Computed values

Calculations on GaN:Sc (P6₃mc) with [Sc] = 6.1×10²⁰ cm⁻³ (1.39% of Ga sites) (neutral dopants in a periodic supercell, undoped r2SCAN lattice parameters, without SOC) with LAK on r²SCAN geometries (remark: not checked against measurements) yield a band velocity relative to the undoped band's (corrected for the array's band folding, conduction band, at the level that one electron per dopant would reach) of 0.99, a spectral weight kept by the unfolded band (conduction band, at the level that one electron per dopant would reach) of 99 %, a share of the band on Sc (conduction band, at the level that one electron per dopant would reach) of 0.5 % and a share of the band on the replaced atom before doping (conduction band, at the level that one electron per dopant would reach) of 0.5 %. With r2SCAN, we obtain for heavily doped ZnTe (F-43m) with 3.12% substitution of Te by I ([I] = 5.6×10²⁰ cm⁻³) (ordered neutral dopants, r2SCAN+rVV10 lattice parameters of the pristine host, spin-orbit coupling neglected) (remark: not checked against measurements) a band velocity relative to the undoped band's (corrected for the array's band folding, at the Fermi surface) of 0.97, a spectral weight kept by the unfolded band (at the Fermi surface) of 96 %, a share of the band on I (at the Fermi surface) of 2.6 % and a share of the band on the replaced atom before doping (at the Fermi surface) of 1.4 %. With LAK on r²SCAN geometries, we obtain for S-doped 4H-SiC (P6₃mc, 1.3×10²¹ cm⁻³, 2.78% of Si sites substituted) (neutral charge state, periodic dopant images, hexagonal site coordinated by 4 C, cell held at the pristine r2SCAN lattice, point symmetry m (Cs), SOC neglected) (remark: not checked against measurements; another form is close in energy, and other methods may prefer it) a band velocity relative to the undoped band's (corrected for the array's band folding, conduction band, at the level that one electron per dopant would reach) of 0.98, a spectral weight kept by the unfolded band (conduction band, at the level that one electron per dopant would reach) of 75 %, a share of the band on S (conduction band, at the level that one electron per dopant would reach) of 3.7 % and a share of the band on the replaced atom before doping (conduction band, at the level that one electron per dopant would reach) of 1.9 %. Calculations on HfS₂, P-3m1 phase, with 2.08% of Hf replaced by V (3.1 × 10^20 cm^-3) (periodically doped bulk layered solid, neutral dopants, cell held at the pristine r2SCAN+rVV10 size and shape, no spin-orbit interaction) with TASK on r²SCAN+rVV10 geometries (remark: not checked against measurements) yield a band velocity relative to the undoped band's (corrected for the array's band folding, conduction band, at the level that one electron per dopant would reach) of 0.98, a spectral weight kept by the unfolded band (conduction band, at the level that one electron per dopant would reach) of 88 %, a share of the band on V (conduction band, at the level that one electron per dopant would reach) of 2.0 % and a share of the band on the replaced atom before doping (conduction band, at the level that one electron per dopant would reach) of 1.7 %.